First-principles data

Compound; System; Method; Remark; Initial-state oxygen 1s core-electron binding energy minus its mean value in the film without defects [eV]; Change in the atom's initial-state O 1s binding energy on introducing the defect [eV]
amorphous InGaZnO₄ (a-InGaZnO₄); "O atom (bonded to 1 Ga and 3 Zn; 3.43 Å from the defect) at interstitial H (charge -1; as H on metal; nearest metals Zn at 1.8 Å, In at 1.8 Å, In at 2.6 Å, In at 3.2 Å and Ga at 3.3 Å)"; DFT-r2SCAN; "not checked against measurements; a learned potential made the glass; usually not the lowest form at this charge; includes a lasting rearrangement of the glass; without the cell's charged background, about 0.2 eV higher per unit of positive charge; with the core hole its sign may differ"; 0.59; 0.15